Calculated properties

| Formula | Space group | Theory | Result |
|---|---|---|---|
| PbCu$_{2}$O$_{4}$ | I4$_{1}$/a, tetragonal | r2SCAN+U with the gap of HSE06, with independent particles | k$_{film}$(193 nm) 0.78; optical constant n of the film at a wavelength of 193 nm 1.59 |
| BaSrPtZn | R3m, rhombohedral | r2SCAN, with independent particles | k$_{film}$(193 nm) 0.94; optical constant n of the film at a wavelength of 193 nm 1.04 |
| alpha-MnS | - | r2SCAN with the gap of HSE06, with independent particles | k$_{film}$(193 nm) 1.49; optical constant n of the film at a wavelength of 193 nm 2.34 |
| CaMnSb$_{3}$ | Pbcm, orthorhombic | r2SCAN, with independent particles | k$_{film}$(193 nm) 2.06; optical constant n of the film at a wavelength of 193 nm 1.14; thickness for OD 3 at 193 nm 54 nm |
| NaGaI$_{4}$ | I$\bar{4}$, tetragonal | r2SCAN with the gap of HSE06, with independent particles | k$_{film}$(193 nm) 1.12; optical constant n of the film at a wavelength of 193 nm 2.57 |
| Hf2IrAl3 | P63/mmc | r2SCAN, with independent particles | k$_{film}$(193 nm) 2.16; optical constant n of the film at a wavelength of 193 nm 2.07; thickness for OD 3 at 193 nm 49 nm |
| As2O2S | P1 | r2SCAN+rVV10 with the gap of HSE06, with independent particles | k$_{film}$(193 nm) 1.20; optical constant n of the film at a wavelength of 193 nm 2.24 |
| BaOs$_{2}$Si$_{2}$ | Pnma, orthorhombic | r2SCAN, with independent particles | k$_{film}$(193 nm) 1.61; optical constant n of the film at a wavelength of 193 nm 1.72; thickness for OD 3 at 193 nm 67 nm |
| bixbyite-type Zr$_{2}$ON$_{2}$ | Ibca, orthorhombic | r2SCAN with the gap of HSE06, with independent particles | k$_{film}$(193 nm) 1.53; optical constant n of the film at a wavelength of 193 nm 2.58 |
| HfIrSn | P$\bar{6}$2c, hexagonal | r2SCAN, with independent particles | k$_{film}$(193 nm) 2.36; optical constant n of the film at a wavelength of 193 nm 1.76; thickness for OD 3 at 193 nm 45 nm |
| ThPt$_{15}$In$_{2}$Sn$_{2}$ | P4/mmm, tetragonal | r2SCAN, with independent particles | k$_{film}$(193 nm) 2.06; optical constant n of the film at a wavelength of 193 nm 2.00; thickness for OD 3 at 193 nm 51 nm |
| PdCl$_{2}$ | P2$_{1}$/c, monoclinic | r2SCAN with the gap of HSE06, with independent particles | k$_{film}$(193 nm) 1.05; optical constant n of the film at a wavelength of 193 nm 1.82 |
| Mg$_{3}$TiSn$_{2}$N$_{6}$ | Pmc2$_{1}$, orthorhombic | r2SCAN with the gap of HSE06, with independent particles | k$_{film}$(193 nm) 1.39; optical constant n of the film at a wavelength of 193 nm 2.34 |
| Ba16InGa7Nb8O48 | Fm-3m | r2SCAN with the gap of HSE06, with independent particles | k$_{film}$(193 nm) 1.22; optical constant n of the film at a wavelength of 193 nm 2.24 |
| CoPtSi | Pnma | r2SCAN, with independent particles | k$_{film}$(193 nm) 1.96; optical constant n of the film at a wavelength of 193 nm 2.25; thickness for OD 3 at 193 nm 53 nm |
| Hf$_{5}$AuBi$_{2}$ | Cmcm, orthorhombic | r2SCAN, with independent particles | k$_{film}$(193 nm) 2.49; optical constant n of the film at a wavelength of 193 nm 1.85; thickness for OD 3 at 193 nm 43 nm |
| Nb$_{5}$GaSn$_{2}$ | I4/mcm, tetragonal | r2SCAN, with independent particles | k$_{film}$(193 nm) 2.07; optical constant n of the film at a wavelength of 193 nm 2.08; thickness for OD 3 at 193 nm 51 nm |
| Re$_{2}$AgB$_{3}$ | P$\bar{3}$m1, trigonal | r2SCAN+rVV10, with independent particles | k$_{film}$(193 nm) 2.24; optical constant n of the film at a wavelength of 193 nm 2.00; thickness for OD 3 at 193 nm 47 nm |
| half-Heusler MgNiBi | - | r2SCAN+rVV10, with independent particles | k$_{film}$(193 nm) 2.16; optical constant n of the film at a wavelength of 193 nm 1.14; thickness for OD 3 at 193 nm 52 nm |
| Hg$_{2}$In$_{4}$O$_{2}$SeS$_{4}$Cl$_{2}$ | Pm, monoclinic | r2SCAN+rVV10 with the gap of HSE06, with independent particles | k$_{film}$(193 nm) 1.22; optical constant n of the film at a wavelength of 193 nm 2.21 |
| Pt4SeS3 | I-42m | r2SCAN with the gap of HSE06, with independent particles | k$_{film}$(193 nm) 1.39; optical constant n of the film at a wavelength of 193 nm 2.23 |
| K2In2TeS3 | C2/c | r2SCAN+rVV10 with the gap of HSE06, with independent particles | k$_{film}$(193 nm) 1.48; optical constant n of the film at a wavelength of 193 nm 2.35 |
| MgZrTe2IBr | P3m1 | r2SCAN+rVV10, with independent particles | k$_{film}$(193 nm) 1.06; optical constant n of the film at a wavelength of 193 nm 2.34 |
| ScSb$_{3}$O$_{6}$ | P2$_{1}$, monoclinic | r2SCAN+rVV10 with the gap of HSE06, with independent particles | k$_{film}$(193 nm) 1.08; optical constant n of the film at a wavelength of 193 nm 2.37 |